| Crystal | Symmetry | Theory | Remark | Bulk modulus [GPa] |
|---|---|---|---|---|
| Ba2Se2S | P-1 | PET-OMat-S (machine-learned potential) | - | 35 |
| Ca3Zn2P4 | C2/m | DFT (PBEsol) | - | 65 |
| Ti2Sn2O7 | C2/m | r2SCAN meta-GGA | - | 108 |
| TiPtNi2 | Cmcm | SevenNet-0 (machine-learned potential) | - | 202 |
| B3AlAsSb3 | R3m | PET-OMAD-S (machine-learned potential) | - | 85 |
| Ca2AgAs | Fm-3m | MACE-MPA-0 (machine-learned potential) | - | 39 |
| Ba2Ag | I4/mcm | DFT (PBEsol) | - | 17 |
| YRhNi | Imma | DFT (PBEsol) | - | 153 |
| Ti6Nb2CN | Fm-3m | HSE06 hybrid DFT | - | 183 |
| TiNiPt3 | Cm | SevenNet-l3i5 (machine-learned potential) | - | 219 |
| Hf4NbWAl6 | C2/m | DFT (PBEsol) | - | 133 |
| V2Pt3Zn | P4/mmm | DFT (PBEsol) | - | 240 |
| In4P3Sb | R3m | DFT (PBEsol) | - | 58 |
| Pb3P4 | P-43m | DFT-LDA | - | 37 |
| NaCuS | P63/mmc | DFT-LDA | - | 58 |
| Hg2Mg2S3Se | Pmm2 | PET-MAD-S 1.6 (machine-learned potential) | - | 54 |
| CuInSb | P21/m | DFT (PBEsol) | - | 58 |
| NbMoNi4Si6 | Pm | MACE-MPA-0 (machine-learned potential) | doubtful: it relaxed to a cell whose proportions differ from the given one's by over 8% | 162 |
| Sr2Zn2Sb2O | P63/mmc | DFT (PBEsol) | - | 55 |
| LaBiO4 | C2/c | DFT (PBEsol) | - | 119 |
| RhGaS | Pmn21 | GAM | - | 69 |
| Hg2Cd2Se3Te | Pm | r2SCAN meta-GGA | - | 47 |
| LiHfPtGa | F-43m | DFT (PBEsol) | - | 149 |
| LuPtSi | Pnma | DFT (PBEsol) | - | 155 |
| Co2Cu2Al | I4/mmm | DFT (PBEsol) | - | 187 |
| SrCu4In | F-43m | DFT (PBEsol) | - | 90 |
| Sr2EuAl | P4mm | DFT (PBEsol) | - | 19 |
| Cs2RhF5 | P4/mmm | HSE06 hybrid DFT | - | 24 |
| NiPdIn4 | P4/mmm | PET-OMat-S (machine-learned potential) | - | 73 |
| Y2PdAg | P4/mmm | PET-OMat-S (machine-learned potential) | - | 74 |
| BaMg2P2 | Fddd | DFT (PBEsol) | - | 53 |
| BaAlGaO4 | Cc | HSE06 hybrid DFT | - | 84 |